InBiSTe2, 2D slab | PBE0@PBE | calculated bandgap 1.74 eV